Computed values

* bare (010) β-Ga2O3, surface Ga atom (bonded to 3 O, and to Cl of the adsorbate; 0.1 Å below the adsorbate-free surface's top heavy atom; one of 2 alike) beside the adsorbed product of the step TiCl4 → TiCl3* + Cl*, coverage 0.73 per nm²: r2SCAN+rVV10 (remark: the surface is metastable, as it has a lower form; the product may have lower forms) shortest bond length Ga-O 1.80 Å, longest bond length Ga-O 1.86 Å, bond length Ga-Cl (to the adsorbate) 2.38 Å